Simulation summary

According to DFT (LDA), anatase-type TiO₂ containing 1 interstitial H and 1 Ti-site Al for every 8 formula units (lowest-energy config. found, stress σ = 0, s.g. P1, ideal anatase axes a ≤ b) (remark: not checked against measurements) has a lattice constant a of 3.725 angstrom, a unit-cell dimension b of 3.734 angstrom, a lattice parameter c of 9.438 angstrom, a volume per f.u. of 32.82 Å³ and a maximum deviation of the cell angles from 90° of 0.3 deg.
According to a collision-limit estimate on r2SCAN-D4//PBE0-D3(BJ), the gas-phase reaction GaCl3(py) → GaCl3 + pyridine (py: pyridine) (remark: not checked against measurements) has a log10 of an upper bound on the high-pressure rate constant in s⁻¹ at 200 °C of 1.8, a log10 of an upper bound on the high-pressure rate constant in s⁻¹ at 300 °C of 4.6 and a log10 of an upper bound on the high-pressure rate constant in s⁻¹ at 400 °C of 6.6.
According to DFT-HSE06, oxygen vacancy (V_O) in amorphous indium gallium zinc oxide with In:Ga:Zn = 2:3:1 (174-atom model no. 1, E_F = E_CBM, chemical potential from ½O₂) (remark: a learned potential made the glass; not checked against measurements) has a formation plus migration energy for long-range diffusion, from the lowest-energy site, charge state +2 of 3.75 eV.
At the r2SCAN + Boltzmann transport with a constant mean free path level, LuNiAl₄ in Cmcm, orthorhombic (r²SCAN meta-GGA geometry, axes labelled b, c, a from longest to shortest) (remark: not checked against measurements) shows an orbital magnetoresistance with the field perpendicular to the current (three-axis average, field × mean free path = 100 T nm) of 2.5 %, an orbital magnetoresistance with the field perpendicular to the current (three-axis average, field × mean free path = 1000 T nm) of 52 %, a longitudinal orbital MR ratio [ρ(B) − ρ(0)]/ρ(0) at Bℓ = 100 T nm, three-axis mean of 1.7 % and a longitudinal orbital MR ratio [ρ(B) − ρ(0)]/ρ(0) at Bℓ = 1000 T nm, three-axis mean of 26 %.
At the r2SCAN+rVV10 level, Hf(NMe2)4 adsorbed on Ir(111), with a quarter layer of O in fcc hollows (2×2) (coverage 0.98 × 10¹⁴ cm⁻², molecular state) shows a shortest bond from adsorbate Hf to surface Ir of 2.79 angstrom, a shortest bond from adsorbate Hf to surface O of 2.20 angstrom, a shortest bond from adsorbate N to surface Ir of 2.18 angstrom, a maximum change in Hf–N bond length upon adsorption of 0.350 angstrom and a maximum change in C–N bond length upon adsorption of 0.031 angstrom.
According to r2SCAN+rVV10, GaMe3 adsorbed on AlN(0001), with NH2 on three in four of the top Al atoms and NH3 on the rest (coverage 1.00 per nm², intact) (remark: the slab has an unscreened polarization field) has an energy cost of deforming the surface to its adsorbed geometry of 0.25 eV, an adsorbate contribution to the deformation energy of 0.39 eV, an interaction energy between the distorted adsorbate and distorted surface of -1.47 eV and an adsorption energy contribution from nonlocal vdW correlation of -0.37 eV.
According to LAK on r2SCAN geometries, an O atom (bonded to 2 In and 2 Zn; 2.98 Å from the defect) at interstitial H (charge -1; as a hydroxyl; nearest metals Zn at 2.7 Å, In at 2.8 Å, Ga at 2.8 Å, In at 3.0 Å and Zn at 3.1 Å) in low-density a-InGaZnO₄ model with ρ = 5.24 g·cm⁻³ (remark: such values missed their lab check; a learned potential made the glass; metals trap two of the electrons, and in HSE06 such forms are almost never as stable as charge +1; includes a lasting rearrangement of the glass) has a C_Q (e²qQ/h) of ¹⁷O of 2.67 MHz.
According to DFT-r2SCAN, Sc at the Σ9 symmetric tilt boundary with GB plane (114) and tilt axis [1-10] in bcc Mo (solute coverage of one atom per 0.84 nm²) (remark: this method missed its lab check) has an E_seg,min (from a bulk Mo substitutional site, negative if bound) of -1.38 eV.
According to RPBE on r2SCAN geometries, one impact of a neutral 15 eV He atom on clean (100)-oriented tungsten surface (incident along the normal, on a line that passes 1.21 Å from W at the top and 1.58 Å from W at the top, slab at 0 K, at the moment of the greatest force on the projectile) (remark: not checked against measurements; one trajectory, not a mean) has a potential energy referenced to the undisturbed surface and a distant projectile of 13.14 eV.
At the ωB97X-D3(BJ) level, gaseous CHI⁻ (doublet, anion of: iodomethylene) shows a zero-point energy of 0.264 eV.
According to rev-vdW-DF2, magnesium incorporated at one Si lattice site 3.1 Å beneath the Si-terminated (111) surface of TiSi₂ (C54) (c > b > a cell setting) (remark: the clean surface is partly reconstructed) has a vertical position of Mg above the clean surface's outermost atoms of -3.07 angstrom, a Mg displacement from the ideal lattice site of 0.05 angstrom, a nearest-neighbor Mg–Si distance of 2.63 angstrom, a nearest-neighbor Mg–Ti distance of 2.69 angstrom, a Bader net atomic charge Q(Mg) of 1.45 e and a greatest distance moved by a host atom of 0.21 angstrom.
At the ωB97M-V//ωB97X-D3(BJ) level, gaseous SiHPh (name: hydrido(phenyl)silicon) (remark: not checked against measurements) shows an adiabatic ionization energy of 7.91 eV.
According to DFT-HSE06, interstitial H in cubic Sc2O3 in Ia-3 has a closest hydrogen–oxygen distance, charge state +1 of 1.00 angstrom and a closest hydrogen–scandium distance, charge state -1 of 2.10 angstrom.
According to scalar-relativistic Hartree-Fock, the Sb + Re system (two neutral atoms in free space) (lowest-energy electronic solution found, vs. two non-interacting atoms) (remark: not checked against measurements) has an interatomic potential at 0.9 Å of 475.7 eV and an interatomic potential at 1 Å of 304.9 eV.
At the r2SCAN-D4//ωB97X-D3(BJ) level, gaseous Pd(PF3) (name: (trifluorophosphine)palladium) (remark: not checked against measurements) shows an ionization energy without geometry relaxation of 8.80 eV, an adiabatic ionization energy of 8.54 eV, a vertical first electron affinity of 0.73 eV, an adiabatic electron affinity E_ea of 0.87 eV and an E(neutral) − E(anion) at the anion's equilibrium geometry of 0.92 eV.
At the r2SCAN+rVV10//rev-vdW-DF2 level, Ti(NH₂)Br₂(a) → Ti(NH₂)Br(a) + Br(a) on TiN(100)-N/Ti (remark: this method puts whole depositions too far uphill) shows a Δ_rE for separately adsorbed species of 0.50 eV.
At the harmonic transition-state theory on optB88-vdW//rev-vdW-DF2 level, the reaction AlH(CH3)2* → Al(CH3)2* + H* on Al-terminated θ-CuAl2(001) precovered with 6.8 CH3 per nm² (lateral cell area: 1.46 nm²) (remark: the same calculation in rev-vdW-DF2 missed its lab check on clean surfaces' barriers; the surface itself rearranges; the layer rearranges into a higher form than its reference, and a lower one may exist; the barrier may be too high, as the path starts above the reactants' lowest state) shows a log10(k_f/s⁻¹) at 200 °C of 6.2, a log10(k_f/s⁻¹) at 300 °C of 7.4, a log10(k_f/s⁻¹) at 400 °C of 8.2 and a common logarithm of the rate constant of the back reaction in s⁻¹ per site, at 300 °C and unit coverages of 9.5.
According to harmonic transition-state theory on rev-vdW-DF2, HCHO* dissociation to HCO* + H* at the (111) surface of copper (remark: this method missed its lab check on barriers) has a log10(k_f/s⁻¹) at 200 °C of 6.8, a log10(k_f/s⁻¹) at 300 °C of 7.9, a log10(k_f/s⁻¹) at 400 °C of 8.7, a common logarithm of the rate constant of the back reaction in s⁻¹ per site, at 300 °C and unit coverages of 8.8 and a log10 of the fraction of gas-phase collisions with the surface that lead to reaction at 300 °C of -6.5.
According to PBE0-D3(BJ)//ωB97X-D3(BJ), the gas-phase dissociative electron attachment e⁻ + PtCp(OH) → Pt(OH)⁻ + Cp (remark: not checked against measurements) has a thermochemical threshold E_th(0 K) of 1.64 eV.
According to HISS, the fluorine-on-oxygen substitutional defect in amorphous indium-gallium-zinc oxide (In:Ga:Zn molar ratio of 1:3:6) (oxygen position formerly bound to zinc at 1.92 and 1.97 Å, gallium at 2.03 Å and indium at 2.23 Å, Fermi level at the bottom of the conduction band, relative to half a molecule each of F₂ and O₂) (remark: a learned potential made the glass; not checked against measurements; one site in one model; a lower form of another sort isn't counted) has a formation energy of the defect in the +1 charge state of -0.03 eV.
At the PBE0-D3(BJ)//ωB97X-D3(BJ) level, gaseous SnH3Br (name: bromotrihydridotin) (remark: not checked against measurements) shows an ionization energy without geometry relaxation of 10.26 eV, an adiabatic ionization energy of 9.98 eV, an adiabatic electron affinity E_ea of 0.76 eV and an E(neutral) − E(anion) at the anion's equilibrium geometry of 2.21 eV.
According to r2SCAN+rVV10, a Ga dopant on a Cd site in wurtzite CdS in P6₃mc, hexagonal has a QTAIM charge of the Ga atom with the defect in the +1 charge state of 1.36 e.
At the r2SCAN + SOC + Boltzmann transport with a constant mean free path level, LuCuSb₂ in P4/nmm, tetragonal (r²SCAN geometry) (remark: the same calculation in r2SCAN missed its lab check; the mean Hall coefficient's sign depends on the scattering that is assumed; so anisotropic that a polycrystal's value can lie far from the mean) shows an apparent carrier concentration from the magnitude of the mean Hall coefficient at 295 K of 2.92 ×10²² cm⁻³ and a Hall mobility per nanometre of carrier mean free path (T = 295 K) of 1.08 cm² V⁻¹ s⁻¹.
According to DFT-HSE06, a C dopant on a P site in zinc-blende AlP (charge state -1) has a d(C–Al) for the 4 closest Al atoms of 2.01 angstrom and a stretching force constant between carbon and each of its 4 nearest aluminum atoms of 7.2 eV/Å².